First-principles data

Task: estimate the DFT (PBEsol) result for Fr5CuO2Po in P4/mmm (+1% uniaxial strain along [110]).
Answer: lowest optical phonon at the zone centre (negative if imaginary) 25.28 cm⁻¹